We ran r²SCAN on NpAl2Ge (P4/mmm) and found that its magnetic moment is 0.00 μB/atom.

When potassium copper zirconium telluride (K$_2$Cu$_2$ZrTe$_4$) (Fmm2) is calculated with r2SCAN+rVV10, the magnetic moment is 0.00 μB/atom.

When lithium hafnium tungsten oxide (Li$_2$HfWO$_6$) (R3) is calculated with r²SCAN, the magnetic moment is 0.00 μB/atom.

When RbKCO$_3$ (P2$_1$/c) is calculated with HSE, the magnetic moment is 0.00 μB/atom.

When Ca2NbO4Cl (Pbcm) is calculated with r²SCAN, the magnetic moment is 0.00 μB/atom.

We ran r2SCANh on lanthanum yttrium indium oxide (La$_{24}$YIn$_7$O$_{48}$) (Cm) and found that its magnetic moment is 0.00 μB/atom.

We ran r²SCAN on Zr$_9$C$_4$O$_2$ (C2/m) and found that its magnetic moment is 0.00 μB/atom.

We ran r²SCAN on Ag$_2$P$_2$O$_7$ (C2/m) and found that its magnetic moment is 0.00 μB/atom.

When Ni$_8$TiSn$_7$(BO$_3$)$_{16}$ (R$\bar{3}$) is calculated with r2SCAN+U (remark: the magnetic order is undecided), the magnetic moment is 0.00 μB/atom.

We ran r²SCAN on praseodymium iron ruthenium silicide (Pr$_2$FeRuSi$_2$) (P$\bar{4}$m2) (remark: 4f moments left out) and found that its magnetic moment is 0.00 μB/atom.

When intermetallic BaPd$_2$Sn (Pnma) is calculated with r²SCAN, the magnetic moment is 0.00 μB/atom.

When hafnium disulfide (R$\bar{3}$m) is calculated with r2SCAN+rVV10, the magnetic moment is 0.00 μB/atom.